1. Sc2CrS4 (I41/amd, tetragonal): r2SCAN meta-GGA (remark: the magnetic order is undecided) site magnetic moment (max.) 3.34 μB, magnetization 0.00 T
2. Rb2CrCl5·H2O (Pnma): r2SCAN+U site magnetic moment (max.) 2.53 μB, magnetization 0.00 T, energy change from FM to the most stable non-FM ordering -1 meV per magnetic atom
3. Mg3Co2Ru (P-3m1): r2SCAN meta-GGA site magnetic moment (max.) 1.85 μB, magnetization 0.00 T, unsigned degree of spin polarisation at E_F 0.00 %, energy change from FM to the most stable non-FM ordering -7 meV per magnetic atom
4. Ni2O(OH)2 (R-3m, rhombohedral): r2SCAN+U+rVV10 site magnetic moment (max.) 1.68 μB, magnetization 0.00 T, energy change from FM to the most stable non-FM ordering -54 meV per magnetic atom
5. Sc3TiMnP5 (R-3m): r2SCAN+rVV10 (remark: the magnetic order is undecided) site magnetic moment (max.) 3.59 μB, magnetization 0.10 T, unsigned degree of spin polarisation at E_F 2 %, energy change from FM to the most stable non-FM ordering -1 meV per magnetic atom
6. Li2Ni5MnO8 (P42/mmc, tetragonal): r2SCAN+U site magnetic moment (max.) 2.70 μB, magnetization 0.00 T, energy change from FM to the most stable non-FM ordering -93 meV per magnetic atom
7. Co3MnSe4 (Cm, monoclinic): r2SCAN+rVV10 site magnetic moment (max.) 4.13 μB, magnetization 0.00 T
8. MnCo2Cu2Be2Ga (P4/mmm, tetragonal): r2SCAN meta-GGA (remark: the magnetic order is undecided) site magnetic moment (max.) 2.93 μB, magnetization 0.00 T, unsigned degree of spin polarisation at E_F 0.00 %, energy change from FM to the most stable non-FM ordering -2 meV per magnetic atom
9. Nd2TiVO6 (P21/c, monoclinic): HSE06 hybrid DFT (remark: 4f moments left out) site magnetic moment (max.) 2.11 μB, magnetization 0.00 T, energy change from FM to the most stable non-FM ordering -11 meV per magnetic atom
10. SrMnWO6 (P-1): r2SCAN+U site magnetic moment (max.) 2.52 μB, magnetization 0.00 T, energy change from FM to the most stable non-FM ordering -22 meV per magnetic atom
11. Ni2SeS (R-3m): r2SCAN+rVV10 site magnetic moment (max.) 1.18 μB, magnetization 0.00 T, unsigned degree of spin polarisation at E_F 0.00 %, energy change from FM to the most stable non-FM ordering -205 meV per magnetic atom
12. CoPd5Ge3 (Pmm2): r2SCAN meta-GGA site magnetic moment (max.) 1.87 μB, magnetization 0.00 T, unsigned degree of spin polarisation at E_F 0.00 %, energy change from FM to the most stable non-FM ordering -5 meV per magnetic atom
13. NaBaTaReO6 (F-43m, cubic): HSE06 hybrid DFT site magnetic moment (max.) 1.37 μB, magnetization 0.00 T, energy change from FM to the most stable non-FM ordering -138 meV per magnetic atom
14. ScW (P4/nmm): r2SCAN meta-GGA (remark: the magnetic order is undecided) site magnetic moment (max.) 0.57 μB, magnetization 0.16 T, unsigned degree of spin polarisation at E_F 3 %, energy change from FM to the most stable non-FM ordering 0.0 meV per magnetic atom
15. Li2Zn6FeGaO8(CO3)2 (Pc): r2SCAN+U site magnetic moment (max.) 3.76 μB, magnetization 0.00 T, energy change from FM to the most stable non-FM ordering -231 meV per magnetic atom
16. LuCu7O12 (Im-3): r2SCAN+U site magnetic moment (max.) 0.86 μB, magnetization 0.00 T, energy change from FM to the most stable non-FM ordering -235 meV per magnetic atom
17. GeIrF8 (P21212): r2SCAN+rVV10 site magnetic moment (max.) 0.83 μB, magnetization 0.00 T, energy change from FM to the most stable non-FM ordering -3 meV per magnetic atom
18. Mn4Ge (I4/m, tetragonal): r2SCAN meta-GGA site magnetic moment (max.) 3.56 μB, magnetization 0.00 T, unsigned degree of spin polarisation at E_F 0.00 %, energy change from FM to the most stable non-FM ordering -188 meV per magnetic atom
19. Ba4CoFeN4 (P4/mmm, tetragonal): r2SCAN meta-GGA (remark: the magnetic order is undecided) site magnetic moment (max.) 2.01 μB, magnetization 0.26 T, unsigned degree of spin polarisation at E_F 55 %, energy change from FM to the most stable non-FM ordering 1 meV per magnetic atom
20. Ni9Ge (P4/mmm, tetragonal): r2SCAN meta-GGA (remark: the magnetic order is undecided) site magnetic moment (max.) 0.83 μB, magnetization 0.00 T, unsigned degree of spin polarisation at E_F 0.00 %, energy change from FM to the most stable non-FM ordering -2 meV per magnetic atom
21. NaNd2Ir3O11 (Pn-3, cubic): r2SCAN meta-GGA (remark: 4f moments left out) site magnetic moment (max.) 0.51 μB, magnetization 0.00 T, unsigned degree of spin polarisation at E_F 0.00 %, energy change from FM to the most stable non-FM ordering -28 meV per magnetic atom
22. FeB3 (P21/m, monoclinic): GGA-PBEsol site magnetic moment (max.) 0.32 μB, magnetization 0.00 T, unsigned degree of spin polarisation at E_F 0.00 %, energy change from FM to the most stable non-FM ordering -12 meV per magnetic atom
23. CuMgAuO2 (P4/mmm, tetragonal): r2SCAN meta-GGA site magnetic moment (max.) 0.28 μB, magnetization 0.00 T, unsigned degree of spin polarisation at E_F 0.00 %, energy change from FM to the most stable non-FM ordering -12 meV per magnetic atom
24. Eu3Hf3Sb4 (P-31m, trigonal): r2SCAN meta-GGA (remark: the magnetic order is undecided) site magnetic moment (max.) 6.86 μB, magnetization 0.26 T, unsigned degree of spin polarisation at E_F 30 %, energy change from FM to the most stable non-FM ordering -1 meV per magnetic atom
25. SrNdCrRuO6 (P21, monoclinic): r2SCAN meta-GGA (remark: 4f moments left out) site magnetic moment (max.) 2.25 μB, magnetization 0.00 T, energy change from FM to the most stable non-FM ordering -57.8 meV per magnetic atom
26. LaTiAg6 (P63/mmc, hexagonal): r2SCAN meta-GGA site magnetic moment (max.) 1.69 μB, magnetization 0.20 T, unsigned degree of spin polarisation at E_F 35 %, energy change from FM to the most stable non-FM ordering 27 meV per magnetic atom
27. Sr3Nb2As4 (P21/c, monoclinic): r2SCAN meta-GGA site magnetic moment (max.) 0.43 μB, magnetization 0.00 T, energy change from FM to the most stable non-FM ordering -21 meV per magnetic atom
28. GeV2O6 (P42/mnm): r2SCAN+U site magnetic moment (max.) 0.81 μB, magnetization 0.00 T, energy change from FM to the most stable non-FM ordering -9 meV per magnetic atom
29. TaMoCrC (P4/nmm, tetragonal): r2SCAN meta-GGA site magnetic moment (max.) 2.92 μB
30. CaMg8Tc(CN2)10 (P-3m1, trigonal): r2SCAN meta-GGA (remark: the magnetic order is undecided) site magnetic moment (max.) 0.79 μB, magnetization 0.03 T, unsigned degree of spin polarisation at E_F 89 %, energy change from FM to the most stable non-FM ordering 0.0 meV per magnetic atom
31. MnRuCu3As (P3m1, trigonal): r2SCAN meta-GGA site magnetic moment (max.) 3.81 μB, magnetization 0.63 T, unsigned degree of spin polarisation at E_F 3 %, energy change from FM to the most stable non-FM ordering 6 meV per magnetic atom
32. hetaerolite (zinc manganite): r2SCAN+U site magnetic moment (max.) 3.33 μB, magnetization 0.00 T, energy change from FM to the most stable non-FM ordering -44 meV per magnetic atom